Calculated properties

compound	case	observed	method	remark	result
O⁻ + ZrI⁺ ion-pair channel of gas-phase ZrOI under electron impact	-	-	ωB97M-V//ωB97X-D3(BJ)	not checked against measurements	thermochemical threshold at 0 K 12.77 eV
AlBr* on Mo(321)	-	-	optB88-vdW//rev-vdW-DF2	the same calculation in rev-vdW-DF2 missed its lab check on binding energies; some starts fell apart, so it may be short-lived	Gibbs free energy change on adsorption (harmonic) at 200 °C and 10 Pa -2.43 eV; Gibbs free energy change on adsorption (harmonic) at 300 °C and 10 Pa -2.19 eV; Gibbs free energy change on adsorption (harmonic) at 400 °C and 10 Pa -1.94 eV
amorphous oxide of In and Ga in the atomic ratio 2:1	O atom (bonded to 3 In and 1 Ga; 3.59 Å from the defect) at interstitial H (charge +1; as a hydroxyl; nearest metals In at 2.6 Å, In at 2.6 Å, In at 2.9 Å, In at 3.2 Å and Ga at 3.4 Å)	-	HSE06 on r2SCAN geometries	such values missed their lab check; a learned potential made the glass	¹⁷O quadrupole coupling C_Q (eQV_zz/h) -2.03 MHz
free-standing 2H-MoSe2 monolayer with Si at the Mo site	-	-	HSE06	such sites, shapes and spins missed their lab check	Si Bader charge, charge state -1 1.86 e; N_↑ − N_↓ (q = -2) 0.0 Bohr magnetons; nearest-neighbor Si–Se distance in charge state -2 2.45 Å; Si Bader charge, charge state -2 1.82 e
clean copper (111) surface	reaction [CH3O3S]* + Ru(EtCp)2 → EtCp* + [CH3O3S]Ru(EtCp) (Ru(EtCp)2 = bis(ethylcyclopentadienyl)ruthenium) at a full inhibitor layer of methanesulfonic acid (bound by MeSO3H → CH3SO3* + ½ H2; 5.4 per nm²), A = 1.48 nm² per cell	-	r2SCAN+rVV10	not checked against measurements; a surface atom is drawn up, over an unknown barrier; the reference layer relaxed to a lower form	reaction energy from the separated reactants to the separated products 3.10 eV
adsorbed cyclo[CH2CH2CH2CH2CH] on the Si-terminated tetragonal MoSi2(112) surface	-	-	r2SCAN+rVV10//rev-vdW-DF2	the same calculation in rev-vdW-DF2 missed its lab check	formation energy relative to CH4(g) and H2(g) 3.15 eV
Fe adatom on a free-standing 1T-ZrS2 monolayer containing a single top-layer S vacancy	-	-	r2SCAN+rVV10	this method missed its lab check	−ΔE_ads at the most stable site, relative to the free atom 4.09 eV; transition-state energy for penetration relative to the free atom -2.09 eV; energy change on moving one Fe atom from the bulk to its most stable site 0.79 eV; energy of the penetration transition state referenced to bulk Fe 2.80 eV; energy of the lowest-energy site referenced to the adatom on the pristine sheet -0.12 eV; energy change from an adatom on the pristine sheet to the transition state for crossing the sheet 1.88 eV
N on O's site in amorphous In-Ga-Zn oxide (In:Ga:Zn = 5:1:3)	at an O site originally bonded to Zn at 1.90 Å, Zn at 2.10 Å, In at 2.11 Å, In at 2.15 Å, Fermi level at the conduction band minimum, against ½N2 and ½O2	-	HSE06 (relaxed in HSE06)	a learned potential made the glass; not checked against measurements, and a related check on crystals missed; one site in one model	E_f (q = +1) 5.28 eV; E_f (q = -1) 4.04 eV
zincite (ZnO)	point defect As_{O}	ZnO (P63mc): defect level above the valence band 119 meV (for As, acceptor activation energy)	G0W0@r2SCAN + r2SCAN relaxation energies	the host's gap may be too narrow; not converged with the cell's size; not checked against measurements	acceptor ionization energy (0/−) 2.31 eV
wurtzite-type AlN with lutetium substituted on 8.33% of the cation sites	(0001) film, biaxial strain ε = -3%, one quasi-random cation arrangement in an Al44Lu4N48 cell	-	PBEsol	not checked against measurements	piezoelectrically stiffened longitudinal sound velocity along the c axis 9.67 km s⁻¹
the aqueous reaction CH3COOH + SiF2(OH)(OSiH3) → SiF2(OH)(OC(O)(CH3)) + SiH3(OH)	undissociated molecules at 1 mol/L in pure water, no explicit solvent	-	DLPNO-CCSD(T)/CBS//B3LYP-D4 plus ωB97M-V/SMD solvation	checked against only a few measurements	Gibbs free energy of reaction at 25 °C 35.8 kJ mol⁻¹
one HF molecule on free-standing pristine hexagonal bilayer SiO2	-	-	rev-vdW-DF2 on r2SCAN+rVV10 geometries	r2SCAN+rVV10 missed its lab check on the few such cases measured; partly strain, at r2SCAN+rVV10's lattice constant	energy of the penetration transition state with respect to the free gas 0.051 eV; activation energy for permeation from the physisorbed state 0.246 eV; overall translocation barrier relative to the in-pore binding site 0.35 eV
aqueous cleavage of the Si-O bond of SiF2-O in the ring SiF2O(SiH2O)4 (a cluster model of SiO2) by water	pure water, 3 explicit water molecules added, associative alternative to the lowest pathway identified	-	ωB97M-V/SMD//B3LYP-D4	this method missed its lab check	maximum Gibbs energy rise from the reactants or any minimum to a later transition state at 25 °C 42.5 kJ mol⁻¹
a-InGaZnO4	O atom (bonded to 2 In and 2 Ga; 3.97 Å from the defect) at an O vacancy (charge +2; the missing O was bonded to 2 In and 1 Zn; nearest metals Zn at 2.1 Å, In at 2.2 Å, In at 2.4 Å, Ga at 3.1 Å and Ga at 3.4 Å)	-	r²SCAN	not checked against measurements; a learned potential made the glass; without the cell's charged background, about 0.2 eV higher per unit of positive charge; with the core hole its sign may differ	initial-state chemical shift of the O 1s binding energy from its mean in the defect-free film -0.07 eV; defect-induced initial-state shift in the O 1s binding energy of the same atom 0.01 eV
H abstraction from CH3OH* to give CH2OH* and H* on Ru(0001) bearing 1.3 PhEt per nm²	1.59 nm² cell, PhEt: ethylbenzene	-	optB88-vdW//rev-vdW-DF2	not checked against measurements	reaction energy with each species adsorbed separately -0.15 eV
a-In–Ga–Zn–O with cation ratio In:Ga:Zn = 1:2:1	O atom (bonded to 2 Ga and 2 Zn at 1.84 to 2.44 Å), defect-free quenched configuration #1	-	HSE06 on r2SCAN geometries	such values missed their lab check; a learned potential made the glass	¹⁷O quadrupole coupling C_Q (eQV_zz/h) 4.10 MHz
gaseous SiMeF2	name: difluoro(methyl)silicon	-	r2SCAN-D4//ωB97X-D3(BJ)	this method's mean absolute error is over its lab check's limit	EA (adiabatic) 1.39 eV
gas-phase dissociative ionization e⁻ + ZrCl3(OtBu) → ZrCl2(OtBu) + Cl⁺ + 2 e⁻	-	-	B2GP-PLYP-D3(BJ)//ωB97X-D3(BJ)	not checked against measurements	thermochemical threshold at 0 K 17.96 eV
amorphous In-Ga-Zn oxide (In:Ga:Zn = 3:1:2)	O atom (neighbours Ga at 1.89 Å (which has 4 O), Zn at 2.06 Å (6 O), Ga at 2.12 Å (5 O), In at 2.14 Å (5 O)), defect-free, quenched sample 6	-	r²SCAN	not checked against measurements; a learned potential made the glass	initial-state chemical shift of the O 1s binding energy from its mean in the defect-free film -0.14 eV
Si(100)-(2×1), with one H on each dimer atom	etch step (*Si)2(*SiH)SnF + HF(g) + H2O(g) → (*Si)(*SiH)SnF2 + *SiH + H2O(g) (HF breaking the Sn-Si back bond, with H2O as the proton's relay; Sn in place of the reacting Si atom), 1.18 nm² cell	-	transition-state theory on r2SCAN+rVV10	this method missed its lab check on barriers	log10 of the kinetic constant in s⁻¹ for the adsorbed molecule passing over the barrier at 25 °C -11.3; log10 of the kinetic constant in s⁻¹ for the adsorbed molecule passing over the barrier at 250 °C -1.4; log10 of the kinetic constant in s⁻¹ for the adsorbed molecule passing over the barrier at 600 °C 3.9
nitrided SiO2 on Si(001)	O atom (bonded to 2 Si at 1.62 to 1.63 Å with an angle of 129°; 3.4 Å from the defect's centre; 2.0 Å into the amorphous SiO2 from the interface) at a Si dangling bond (backed by three Si) with added F (charge 0; 0.6 Å into the Si from the interface) in a stack	-	HSE06	one small model of the interface	oxygen partial atomic charge (IAO scheme, ground state) -0.91 e
free-standing HfO2 slab (parent phase: tetragonal P42/nmc, orientation: (101), cation layers: 6)	indices in the a, b, c = 3.6, 3.6, 5.2 Å setting, adsorbate-free	-	r2SCAN+rVV10	not checked against measurements	effective co-ordination number of cation layer 1, counting inwards from each face and averaging the two 6.2; effective co-ordination number of cation layer 2, counting inwards from each face and averaging the two 7.0; effective co-ordination number of cation layer 3, counting inwards from each face and averaging the two 6.9
2H-MoSe2 (P63/mmc) with As on 2.08% of the Se sites (6.7×10²⁰ cm⁻³)	bulk layered crystal, periodic array of neutral dopants, at the undoped r2SCAN+rVV10 lattice, no spin-orbit coupling	-	HSE06 on r2SCAN+rVV10 geometries	not checked against measurements	E_VBM − E_F (pristine host, rigid bands, equal hole concentration) 0.303 eV; N(E_F) of the undoped host with rigid bands at the same hole concentration 5e+21 per eV per cm³
amorphous oxide of In and Ga in the atomic ratio 1:2	O atom (bonded to 2 In and 1 Ga; to 2 In and 2 Ga without the defect; 2.33 Å from the defect) at an O vacancy holding one H (charge +1; as H on metal; the missing O was bonded to 1 In and 2 Ga; nearest metals Ga at 1.9 Å, Ga at 2.0 Å, In at 2.3 Å, In at 3.3 Å and Ga at 3.5 Å)	-	r²SCAN	such values missed their lab check; a learned potential made the glass	¹⁷O quadrupole coupling C_Q (eQV_zz/h) 5.62 MHz; EFG asymmetry parameter η 0.19
β-Si3N4(0001) with 6.0 NH2 and 6.0 NH per nm²	band of the umbrella of CH3 bonded to Si (2 modes per cell) at the reacting site after the step N-H* + SiMe3(NMe2) → N-SiMe2(NMe2)* + CH4, 1.5 nm² cell	-	r2SCAN+rVV10	such values missed their lab check in r2SCAN+rVV10; the product may have lower forms	harmonic freq. (intensity-weighted avg.) 1261 cm⁻¹; harmonic wavenumber after deuteration (H → D) 1000 cm⁻¹
α-Al2O3	point defect Y_{Al}, charge +1, spin 1/2, about C1 symmetry, nucleus: Al with 6 O at 1.84 to 1.96 Å, 1.94 Å from the atom with the most spin	-	PBEsol on HSE06 geometries	the isotropic part lacks core polarization	isotropic hyperfine parameter a for ²⁷Al -10.4 MHz; ²⁷Al anisotropic hyperfine constant b (A∥ = a + 2b) 1.14 MHz
amorphous In-Ga-Zn oxide (In:Ga:Zn = 5:1:6)	O atom (bonded to 2 In and 2 Zn; 3.22 Å from the defect) at interstitial H (charge -1; as a hydroxyl; nearest metals Zn at 2.5 Å, In at 2.6 Å, In at 2.6 Å, Ga at 2.7 Å and Zn at 2.9 Å)	-	r²SCAN	such values missed their lab check; a learned potential made the glass; it may ionize in a larger cell; metals trap two of the electrons, and in HSE06 such forms are almost never as stable as charge +1	¹⁷O quadrupole coupling C_Q (eQV_zz/h) -3.63 MHz; EFG asymmetry parameter η 0.86
clean Si(001)-2×1, strained by +3.0% in its plane	reaction Ge (adatom) + Si (top layer) → Ge (top layer) + Si (adatom) (an adatom's exchange into the top layer), 2.51 nm² cell	-	r2SCAN+rVV10	not checked against measurements; a bare dimer is flat rather than buckled in some state; on this stretched face a flat dimer may be lower	reaction energy ΔE 0.49 eV; reaction energy to the product, at the best site found 0.39 eV
hexagonal BN	point defect Nb_{B}, atoms exchanged with reservoirs of the pure elements	-	HSE06	a hybrid suits this metal reservoir poorly; not checked against measurements	defect formation energy E^f for a mid-gap Fermi level 5.76 eV; defect charge state q (E_F at midgap) 1 e; formation energy E_f of the defect with charge +2 for a Fermi level at the top of the valence band 1.58 eV; formation energy E_f of the defect with charge +1 for a Fermi level at the top of the valence band 3.00 eV; formation energy E_f of the defect with charge 0 for a Fermi level at the top of the valence band 5.80 eV; formation energy E_f of the defect with charge -1 for a Fermi level at the top of the valence band 10.27 eV
gaseous Ir(MeCp)(C4H6)	name: (butadiene)(methylcyclopentadienyl)iridium	-	ωB97M-V//ωB97X-D3(BJ)	not checked against measurements; the ion is at best metastable	adiabatic electron affinity (anion optimises to a rearranged structure) -0.73 eV; vertical detachment energy of the isomerized anion 1.32 eV
Mn segregated at the Σ9 (221)[1-10] symmetric tilt grain boundary in fcc Ir	one Ir atom replaced by solute per 0.89 nm² of GB, 0.6 Å from the boundary plane	-	r²SCAN	this method missed its lab check	dopant or impurity segregation energy, bulk Ir substitutional site as zero (negative if trapped) 0.26 eV
gas-phase reaction GeI4 → GeI3 + I	-	-	PBE0-D3(BJ)	-	Ge-I bond length to the leaving ligand in the reactant 2.504 Å; sum of Wiberg-Mayer bond orders to the leaving ligand 0.94; relaxed force constant of the dissociating bond 165 N/m; Q_Bader(L), L = leaving ligand, reactant geometry -0.26 e; D_e (frozen fragment geometries) 248 kJ mol⁻¹